PtAg2Au in P4/mmm by DFT-LDA (remark: doubtful: the cell and its end members may not have kept one structure) -> energy of mixing ΔE_mix (reference states: PtAg₃ and PtAu₃, both in space group Pm3̄m) -35.51 meV per atom